DFT results

Formula & Space group & System & Functional & Remark & Result \\
\hline
bismuth interstitial in amorphous La$_{2}$O$_{3}$ & - & net charge 0, mean of per-cell minimum-energy sites & PBEsol on r2SCAN geometries & not checked against measurements; a learned potential made the glass; the glass settled further in some cells; this method may prefer other sites & solution energy (against bulk Bi) 0.43 eV; solution energy (against a free Bi atom) -2.47 eV \\
TiAl3 & I4/mmm & Y on Ti's site, rich limits set by the pure elements or spontaneous vacancies, ignoring other compounds & PBEsol on r2SCAN geometries & not checked against measurements & solution energy (Ti-rich, Y from bulk Y) 0.98 eV; solution energy (Al-rich, Y from bulk Y) -0.64 eV \\
cubic TiRu & Pm$\bar{3}$m & Y substituting for Ti & PBEsol on r2SCAN geometries & not checked against measurements & solution energy (against bulk Y and bulk Ti) 1.84 eV \\
cubic ruthenium aluminide & Pm$\bar{3}$m & Bi substituting for Ru, rich limits from the elemental reference phases or the onset of spontaneous vacancy formation, neglecting secondary compound phases & optB86b-vdW on r2SCAN geometries & not checked against measurements; may not be converged with the cell's size & solution energy (Ru-rich, Bi from bulk Bi) 2.64 eV; solution energy (Al-rich, Bi from bulk Bi) 1.38 eV \\
W2C & P-31m & Rh on W's site, rich limits set by the pure elements or spontaneous vacancies, ignoring other compounds & RPBE on r2SCAN geometries & not checked against measurements & solution energy (W-rich, Rh from bulk Rh) 0.57 eV; solution energy (C-rich, Rh from bulk Rh) 0.52 eV \\
antimony interstitial in amorphous W$_{64}$B$_{20}$N$_{16}$ & - & relaxed from the largest voids, site-averaged & DFT (r2SCAN) & not checked against measurements; a learned potential made the glass; the glass settled further at some sites & solution energy (against bulk Sb) 2.43 eV \\
IrO2 & P42/mnm & Fe on Ir's site, rich limits set by the pure elements or spontaneous vacancies, ignoring other compounds & RPBE on r2SCAN geometries & not checked against measurements & solution energy (Ir-rich, Fe from bulk Fe) -1.33 eV; solution energy (O-rich, Fe from bulk Fe) -3.16 eV \\
titanium interstitial in amorphous Al$_{3}$O$_{3}$N & - & defect charge +1, E$_{F}$ at mid-gap, mean over cells (lowest-energy site in each) & HSE06 on r2SCAN geometries & not checked against measurements; a learned potential made the glass & solution energy (against a free Ti atom) -3.88 eV \\
trigonal Al$_{3}$Ni$_{2}$ & P$\bar{3}$m1 & P bound to the Al vacancy, lowest-energy V_Al site, P coordination: 5 Ni + 6 Al, incl. E$_{f}$(V_Al), μ_P from P2(g), μ_Al from pure Al & r2SCAN+rVV10 on rescaled r2SCAN geometries & not checked against measurements & solution energy (without zero-point energy) -0.70 eV; solution energy (with zero-point energy from r2SCAN) -0.68 eV \\
MoP & P-6m2 & Ge on Mo's site, rich limits set by the pure elements or spontaneous vacancies, ignoring other compounds & RPBE on r2SCAN geometries & not checked against measurements & solution energy (Mo-rich, Ge from bulk Ge) 3.84 eV; solution energy (P-rich, Ge from bulk Ge) 2.59 eV \\
hexagonal zirconium diboride & P6/mmm & interstitial vanadium atom & RPBE on r2SCAN geometries & not checked against measurements; may not be converged with the cell's size & solution energy (against bulk V) 9.78 eV \\
amorphous HfAl2O5 & - & one triplet O2 molecule, at one cell's lowest site, centred 1.35 Å from the nearest atom of the undisturbed glass, closest contact O to Al 2.11 Å & r2SCAN on r2SCAN+rVV10 geometries & not checked against measurements; a learned potential made the glass; bonds of the glass change; the search can miss sites where the gas takes an electron or reacts & solution energy (from the free gas, negative if bound) 1.71 eV \\
tetragonal tungsten disilicide & I4/mmm & interstitial N atom, lowest-energy site, N coordinated by 2 Si and 2 W, relative to gas-phase N$_{2}$ & RPBE on rescaled r2SCAN geometries & not checked against measurements & solution energy (without zero-point energy) 3.24 eV; solution energy (with zero-point energy from r2SCAN) 3.29 eV \\
V2N & P-31m & Cd on V's site & RPBE on r2SCAN geometries & not checked against measurements & solution energy (against bulk Cd and bulk V) 4.25 eV \\
ZrSi2 & Cmcm & K on Zr's site, rich limits set by the pure elements or spontaneous vacancies, ignoring other compounds & optB86b-vdW on r2SCAN geometries & not checked against measurements & solution energy (Zr-rich, K from bulk K) 4.72 eV; solution energy (Si-rich, K from bulk K) 2.71 eV \\
orthorhombic dinickel silicide & Pnma & interstitial Pd atom & PBEsol on r2SCAN geometries & not checked against measurements; it pushes an atom of Ni off its site & solution energy (against bulk Pd) 3.18 eV \\
hexagonal zirconium & P6$_{3}$/mmc & substitutional Fe & DFT (r2SCAN) & not checked against measurements & solution energy (against bulk Fe) 0.97 eV \\
hexagonal tantalum nitride & P$\bar{6}$m2 & Na substituting for Ta & DFT (r2SCAN) & not checked against measurements; a structure wasn't relaxed in its final electronic state & solution energy (against bulk Na and bulk Ta) 3.68 eV \\
orthorhombic rhodium silicide & Pnma & K substituting for Rh, rich limits from the elemental reference phases or the onset of spontaneous vacancy formation, neglecting secondary compound phases & RPBE on r2SCAN geometries & not checked against measurements & solution energy (Rh-rich, K from bulk K) 6.04 eV; solution energy (Si-rich, K from bulk K) 4.46 eV \\
gallium interstitial in amorphous Al$_{3}$O$_{3}$N & - & defect charge +2, E$_{F}$ at mid-gap, mean over cells (lowest-energy site in each) & DFT (r2SCAN) & not checked against measurements; a learned potential made the glass & solution energy (against bulk Ga) 2.02 eV; solution energy (against a free Ga atom) -0.82 eV \\
V2AlC & P63/mmc & interstitial N, most stable site, N next to 3 Al and 2 V, N taken from N2 gas & RPBE on rescaled r2SCAN geometries & not checked against measurements & solution energy (without zero-point energy) -0.24 eV; solution energy (with zero-point energy from r2SCAN) -0.20 eV \\
a-GeSe$_{2}$ & - & one HCl molecule, site of lowest insertion energy in one supercell, nearest atom of the unperturbed glass 3.51 Å from its center, tightest contact H–Se 2.40 Å & PBE0-D3(BJ) on r2SCAN+rVV10 geometries & not checked against measurements; a learned potential made the glass & solution energy (from the free gas, negative if bound) -0.49 eV \\
a-Ta$_{3}$N$_{5}$ & - & one H2 molecule, site of lowest insertion energy in one supercell, nearest atom of the unperturbed glass 2.48 Å from its center, tightest contact H–N 2.41 Å & rev-vdW-DF2 on r2SCAN+rVV10 geometries & not checked against measurements; a learned potential made the glass; for the intact gas, which may also react with the glass & solution energy (from the free gas, negative if bound) 0.22 eV \\
tetragonal Ti$_{2}$CN & I4$_{1}$/amd & Os substituting for N, alloy with an ordered atomic arrangement & PBEsol on r2SCAN geometries & not checked against measurements & solution energy (against bulk Os and N2) 9.61 eV \\
MoC & P-6m2 & interstitial Ge & PBEsol on r2SCAN geometries & not checked against measurements; it pushes an atom of C off its site & solution energy (against bulk Ge) 6.73 eV \\
hexagonal niobium diboride & P6/mmm & interstitial Ta atom & optB86b-vdW on r2SCAN geometries & not checked against measurements & solution energy (against bulk Ta) 11.06 eV \\
a-GeO$_{2}$ & - & one H2 molecule, site of lowest insertion energy in one supercell, nearest atom of the unperturbed glass 3.03 Å from its center, tightest contact H–O 2.83 Å & r2SCAN+rVV10 & not checked against measurements; a learned potential made the glass & solution energy (from the free gas, negative if bound) -0.11 eV; zero-point correction to the solution energy 0.06 eV \\
hexagonal palladium silicide & P$\bar{6}$2m & Ta substituting for Si, most favorable crystallographically distinct site & PBEsol on r2SCAN geometries & not checked against measurements & solution energy (against bulk Ta and bulk Si) 2.01 eV \\
cubic titanium nitride & Fm$\bar{3}$m & Sn substituting for Ti & DFT (r2SCAN) & not checked against measurements & solution energy (against bulk Sn and bulk Ti) 6.87 eV \\
an extra Pd atom in amorphous Ru70Ta30 & - & relaxed from the largest voids, mean over sites & DFT (r2SCAN) & not checked against measurements; a learned potential made the glass & solution energy (against bulk Pd) 0.25 eV \\
WC & P-6m2 & interstitial Sn & optB86b-vdW on r2SCAN geometries & not checked against measurements; it pushes an atom of C off its site & solution energy (against bulk Sn) 13.57 eV \\
molybdenum interstitial in amorphous Y$_{2}$O$_{3}$ & - & defect charge +6, E$_{F}$ at mid-gap, mean over cells (lowest-energy site in each) & DFT (r2SCAN) & not checked against measurements; a learned potential made the glass; the glass settled further in some cells & solution energy (against bulk Mo) 2.54 eV; solution energy (against a free Mo atom) -3.07 eV \\